DFT results

CeSI (cerium sulfide iodide) (Pbca, no. 61) by r2SCAN+rVV10 -> nearest neighbours (Ce–S) 2.83 Å, nearest neighbours (Ce–I) 3.27 Å